{"compound": "Ca2Ru2Zn", "space_group": "Immm", "method": "r2SCAN meta-GGA", "interband ε_2 at 3 eV": 14, "interband ε_2 at 5 eV": 4.1}
{"compound": "CmH2I", "space_group": "R-3m", "method": "r2SCAN+rVV10", "Cm 6d electron count per atom (filled states)": 2.1, "Cm 5f electron count per atom (filled states)": 7.1, "centre of the filled Cm 5f band with respect to the valence band maximum [eV]": -2.79, "number of 1s electrons per hydrogen atom in filled states": 1.1, "VBM-referenced center of mass of the occupied H 1s partial DOS [eV]": -3.38, "number of 5p electrons per iodine atom in filled states": 5.1}
{"compound": "orthorhombic C4H4CuN3O3", "space_group": "Pnma", "method": "r2SCAN+rVV10", "band-gap shift per unit pressure [meV/GPa]": -132, "calculated derivative of the band gap with respect to ln V [eV]": 2.12, "calculated volume deformation potential of the minimum direct band gap [eV]": 2.21, "bulk modulus B [GPa]": 16.1}
{"compound": "triclinic C38H24Co2N6O10", "space_group": "P-1", "method": "r2SCAN+rVV10", "electron effective mass parallel to the layers [m₀]": 4.9, "density of states effective mass for electrons [m₀]": 4.9, "electron effective density of states (Nc) at 300 K [cm⁻³]": 2.7e+20, "gap to the next-higher conduction band in the same spin channel [eV]": 0.06, "energy of the opposite-spin conduction band minimum above the CBM [eV]": 0.08, "density of states effective mass of holes [m₀]": 13}
{"compound": "triclinic NaZnAsO4·2H2O", "space_group": "P-1", "method": "HSE06 hybrid DFT", "calculated E_g [eV]": 5.28}
{"compound": "K3TaSe4", "space_group": "Pnma", "method": "r2SCAN+rVV10", "Ta–Se nearest-neighbor distance [Å]": 2.39, "K–Se nearest-neighbor distance [Å]": 3.20}
{"compound": "cubic Sc3NbO", "space_group": "Pm-3m", "method": "r2SCAN meta-GGA", "Sc-site V_zz [×10²¹ V/m²]": -1.95, "Sc quadrupolar asymmetry parameter η_Q": 0.00, "magnitude of C_Q(Sc) [MHz]": 10.4, "maximum scandium nuclear quadrupole resonance (NQR) frequency [MHz]": 2.22, "Nb-site V_zz [×10²¹ V/m²]": 0.00, "O-site V_zz [×10²¹ V/m²]": 0.00}
{"compound": "Tl3Br7Cl", "space_group": "Cm", "method": "r2SCAN+rVV10", "net magnetic moment μ [μB per atom]": 0.00}
{"compound": "Mg5In4Sn2", "space_group": "Pbam", "method": "r2SCAN meta-GGA", "partial DOS of In 5s states at E_F per eV and In atom": 0.11, "partial DOS of In 5p states at E_F per eV and In atom": 0.42, "partial DOS of Sn 5s states at E_F per eV and Sn atom": 0.070, "partial DOS of Sn 5p states at E_F per eV and Sn atom": 0.49}
{"compound": "triclinic C2H7N4SBr", "space_group": "P-1", "method": "r2SCAN+rVV10 shifted to the HSE06 gap", "absorption threshold for vertical transitions at α = 1 μm⁻¹ [eV]": 4.43, "calculated onset–gap separation (E_onset − E_gap) [eV]": 0.20, "absorption threshold for vertical transitions at α = 10 μm⁻¹ [eV]": 4.47, "optical absorption coefficient for vertical transitions at a wavelength of 589 nm [per μm]": 0.00, "theoretical maximum power conversion efficiency of a 0.5 μm thick solar cell from direct absorption [%]": 0.0}
{"compound": "trigonal La3PS2", "space_group": "P-3m1", "method": "HSE06 hybrid DFT", "calculated E_g [eV]": 0.00}
{"compound": "orthorhombic Y2CoNiAl4", "space_group": "Amm2", "method": "r2SCAN meta-GGA", "partial DOS of Y 4d states at E_F per eV and Y atom": 0.80, "partial DOS of Co 3d states at E_F per eV and Co atom": 0.91, "partial DOS of Ni 3d states at E_F per eV and Ni atom": 0.34, "partial DOS of Al 3p states at E_F per eV and Al atom": 0.38}